compound & space group & method & result \\
\hline
Cs3PO4 & Pmmn & GGA-PBE & atomic volume 23.0 Å³ per atom \\
uranium rhenium carbide (URe$_2$C$_2$) & P-3m1 & r²SCAN & magnetic moment 0.00 μ_B/atom \\
lithium manganese sulfide (Li$_2$MnS$_2$) & Fdd2 & r²SCAN & maximum on-site magnetic moment 4.13 Bohr magnetons; saturation magnetic polarisation J$_s$ 0.00 T; energy of the lowest non-ferromagnetic order relative to the ferromagnetic state -116 meV per magnetic atom \\
K$_2$AuBi intermetallic & Cmcm & r²SCAN & atomic volume 35.5 Å³ per atom \\
SmLuS$_2$F$_2$ & P6$_3$mc & GGA-PBE & crystallographic density D$_x$ 5.91 g/cc; ΔE vs. competing phases 20 meV/atom \\
europium nickel silicide (EuNiSi$_3$) & I4mm & r²SCAN & shear modulus G 68 GPa; Young's modulus 168 GPa \\
NaSc2O4H & P-3m1 & r²SCAN & atomic volume 10.8 Å³ per atom \\
ordered Sr$_{0.5}$Ca$_{0.5}$Rh$_2$B$_2$ & F222 & r²SCAN & magnetic moment 0.00 μ_B/atom \\